First-principles data

Task: estimate the DFT (r2SCAN) result for an O atom (of a hydroxyl; neighbours Zn at 2.03 Å (which has 6 O), In at 2.16 Å (5 O); H at 0.968 Å; 0.97 Å from the defect) at interstitial H (charge -1; as a hydroxyl; nearest metals Zn at 2.5 Å, In at 2.6 Å, In at 2.6 Å, Ga at 2.7 Å and Zn at 2.9 Å) in amorphous multicomponent oxide with In, Ga and Zn cations in a mole ratio of 5:1:6 (remark: not checked against measurements; a learned potential made the glass; it may ionize in a larger cell; metals trap two of the electrons, and in HSE06 such forms are almost never as stable as charge +1; without the cell's charged background, about 0.2 eV higher per unit of positive charge; with the core hole its sign may differ).
Answer: O 1s BE shift (initial state only) vs. mean O BE of the defect-free film -0.12 eV and initial-state O 1s core-level binding energy shift relative to the same atom in the defect-free structure 0.25 eV

Task: estimate the DFT (LDA) result for rutile TiO₂ with 1 Pb_Ti and 1 V_O per 16-f.u. cell (lowest-energy config. found, stress = 0, SG Cm, ideal rutile axes, a ≤ b) (remark: the same calculation in PBEsol on the r2SCAN+rVV10 structure missed its lab check; the rutile cell is partly reconstructed; the rutile cell can't hold a distortion that may lower it).
Answer: optical relative permittivity parallel to a 7.05, ion-clamped dielectric constant along b 7.05 and ε∞ (E ∥ c) 8.26